DFT results

[DFT (r2SCAN)] amorphous In-Ga-O with In:Ga = 2:1, 14 O atoms (those within 4 Å of the defect) at an O vacancy (charge +2; the missing O was bonded to 1 In and 2 Ga; nearest metals Ga at 2.1 Å, In at 2.2 Å, Ga at 2.6 Å, Ga at 2.8 Å and In at 3.6 Å) (remark: not checked against measurements; a learned potential made the glass; includes a lasting rearrangement of the glass; without the cell's charged background, about 0.2 eV higher per unit of positive charge): mean initial-state O 1s binding-energy shift (relative to the same atoms without the defect) = 0.11 eV
[DFT (r2SCAN)] amorphous InGaZnO_x (In/Ga/Zn molar ratio 3/1/2), 12 non-hydroxyl O atoms (those within 4 Å of the defect) at interstitial H (charge -1; as a hydroxyl; nearest metals Ga at 2.3 Å, Zn at 2.6 Å, In at 2.7 Å, Ga at 2.8 Å and In at 2.8 Å) (remark: not checked against measurements; a learned potential made the glass; it may ionize in a larger cell; metals trap two of the electrons, and in HSE06 such forms are almost never as stable as charge +1; without the cell's charged background, about 0.2 eV higher per unit of positive charge): mean initial-state O 1s binding-energy shift (relative to the same atoms without the defect) = -0.09 eV
[DFT (r2SCAN)] amorphous In-Zn-O with In:Zn = 1:1, 12 O atoms (those within 4 Å of the defect) at an O vacancy (charge +2; the missing O was bonded to 1 In and 2 Zn; nearest metals Zn at 2.0 Å, In at 2.1 Å, Zn at 2.4 Å, Zn at 3.4 Å and Zn at 3.4 Å) (remark: not checked against measurements; a learned potential made the glass; includes a lasting rearrangement of the glass; without the cell's charged background, about 0.2 eV higher per unit of positive charge): mean initial-state O 1s binding-energy shift (relative to the same atoms without the defect) = 0.22 eV
[DFT (r2SCAN)] amorphous InGaZnO_x (In/Ga/Zn molar ratio 5/1/6), 12 O atoms (those within 4 Å of the defect) at an O vacancy holding one H (charge -1; as H on metal; the missing O was bonded to 2 In and 2 Zn; nearest metals Zn at 2.0 Å, In at 2.0 Å, Zn at 2.2 Å, In at 2.4 Å and Zn at 3.1 Å) (remark: not checked against measurements; a learned potential made the glass; it may ionize in a larger cell; metals trap two of the electrons, and in HSE06 such forms are almost never as stable as charge +1; without the cell's charged background, about 0.2 eV higher per unit of positive charge): mean initial-state O 1s binding-energy shift (relative to the same atoms without the defect) = -0.04 eV
[DFT (r2SCAN)] amorphous In-Zn oxide (In:Zn = 1:2), 11 O atoms (those within 4 Å of the defect) at an O vacancy holding one H (charge -1; as H on metal; the missing O was bonded to 3 Zn; nearest metals Zn at 1.7 Å, Zn at 1.7 Å, Zn at 2.8 Å, Zn at 3.1 Å and In at 3.1 Å) (remark: not checked against measurements; a learned potential made the glass; it may ionize in a larger cell; metals trap two of the electrons, and in HSE06 such forms are almost never as stable as charge +1; includes a lasting rearrangement of the glass; without the cell's charged background, about 0.2 eV higher per unit of positive charge): mean initial-state O 1s binding-energy shift (relative to the same atoms without the defect) = -0.30 eV
[DFT (r2SCAN)] InGaZnO4 in the amorphous state, 12 non-hydroxyl O atoms (those within 4 Å of the defect) at interstitial H (charge +1; as a hydroxyl; nearest metals Ga at 2.3 Å, In at 2.5 Å, Zn at 2.5 Å, In at 2.8 Å and In at 3.4 Å) (remark: not checked against measurements; a learned potential made the glass; includes a lasting rearrangement of the glass; without the cell's charged background, about 0.2 eV higher per unit of positive charge): mean initial-state O 1s binding-energy shift (relative to the same atoms without the defect) = -0.15 eV
[DFT (r2SCAN)] amorphous InGaZnO_x (In/Ga/Zn molar ratio 1/2/1), 13 O atoms (those within 4 Å of the defect) at an O vacancy holding one H (charge -1; as H on metal; the missing O was bonded to 1 In and 2 Zn; nearest metals Zn at 1.7 Å, Zn at 1.9 Å, In at 2.3 Å, Ga at 3.3 Å and Ga at 3.7 Å) (remark: not checked against measurements; a learned potential made the glass; metals trap two of the electrons, and in HSE06 such forms are almost never as stable as charge +1; without the cell's charged background, about 0.2 eV higher per unit of positive charge): mean initial-state O 1s binding-energy shift (relative to the same atoms without the defect) = 0.11 eV
[DFT (r2SCAN)] amorphous InGaZnO_x (In/Ga/Zn molar ratio 1/1/4), 12 O atoms (those within 4 Å of the defect) at an O vacancy holding one H (charge +1; as H on metal; the missing O was bonded to 1 In and 2 Zn; nearest metals Zn at 1.7 Å, Zn at 1.7 Å, Zn at 2.8 Å, In at 3.0 Å and In at 3.3 Å) (remark: not checked against measurements; a learned potential made the glass; includes a lasting rearrangement of the glass; without the cell's charged background, about 0.2 eV higher per unit of positive charge): mean initial-state O 1s binding-energy shift (relative to the same atoms without the defect) = -0.30 eV